Simulation summary

A neutral Au vacancy (V_{Au}) (site 2 of 4) in Mg2MnAu9 (space group P4/mmm) (24-atom cell, from the pure elements) was studied in r²SCAN+rVV10 (remark: doubtful: it includes the strain energy of another functional's geometry), where its E_f equals 0.8 eV. Within rVV10, an atomically thin sheet of TeSe2 (space group C2) (5 layers) is found to have an electron affinity χ of 4.4 eV.